Simulation summary

wurtzite InN(10-10) surface by r2SCAN meta-GGA → ionization energy 5.23 eV
monoclinic LaBiOS2(001) surface by r2SCAN+rVV10 → ionization energy 5.36 eV
SbSeBr in Pnma, (101) surface by r2SCAN+rVV10 → ionization energy 6.02 eV
Rb2KScF6 in I4/m, (100) surface by r2SCAN meta-GGA → ionization energy 7.80 eV
CaAs2P in P-1, (100) surface by r2SCAN+rVV10 → ionization energy 3.63 eV
Sn5S6(100) surface in C2/m by r2SCAN+rVV10 → ionization energy 5.43 eV
Zr3WN6(110) surface in Cmc21 by r2SCAN meta-GGA → ionization energy 5.43 eV
Ba5Ru2O9(O2) in C2/c, (001) face by r2SCAN meta-GGA → ionization energy 2.86 eV
Na4Sr2SiP4(010) surface in Cc by r2SCAN meta-GGA → ionization energy 2.51 eV
Sr3Ga2O6(001) surface in I4/mmm by r2SCAN meta-GGA → ionization energy 4.26 eV
MgAl2SiN4(010) surface in Pmn21 by r2SCAN+rVV10 → ionization energy 5.07 eV
Lu4Hf3O12 in P-1, (112) surface by r2SCAN meta-GGA → ionization energy 6.30 eV